Simulation summary

When an O vacancy with added Cl near the interface of amorphous SiO2 on amorphous InGaZnO4 (0.8 Å into the amorphous InGaZnO4 from interface 1) is calculated with HISS (remark: one site in one model; the glass itself may hold the carrier; involves a charge at which the stack's own anions bond to each other; the same calculation in HSE06 missed its lab check), the Fermi level above the amorphous InGaZnO4 VBM at which charge states +3 and +2 have equal formation energy is 0.49 eV.